Computed values

crystal & symmetry & system & theory & computed E$_{gap}$ [eV] \\
\hline
copper zinc tin sulfide (Cu$_{2}$ZnSnS$_{4}$) & Pm & - & HSE06 & 0.21 \\
Cs2MgSiTe4 & No. 121 & - & r2SCAN+rVV10 & 1.81 \\
Li$_{2}$SiP$_{2}$ & I-42d & - & HSE06 & 2.27 \\
potassium copper chromium fluoride (KCuCrF$_{6}$) & P-1 & - & r2SCAN & 1.04 \\
CuAlP$_{2}$Se$_{6}$ & R3 & - & HSE06 & 2.27 \\
BaSrS2 & P4/mmm & - & r2SCANh & 3.26 \\
CuSe2S7 & C2 & no spin & PBE & 1.22 \\
LaAuSeS & Pbcm & - & HSE06 & 1.86 \\
cesium rubidium bromide (Cs$_{4}$RbBr$_{5}$) & R-3m & - & HSEsol & 5.43 \\
sodium europium chloride (NaEu$_{2}$Cl$_{6}$) & P-3 & - & r2SCAN & 0.00 \\
Ru2FeAl & Fm-3m & - & r2SCAN+rVV10 & 0.00 \\
NaAlO2 & Pna21 & - & r2SCAN & 4.63 \\